DFT results

Calculations on a (001) film of BaNiGe (about 8 Å thick (on the ordered crystal's own axes), with Si for the outermost Ge) with HISS yield a DOS near E$_F$ (about ±0.2 eV) of 0.422 states/eV per atom.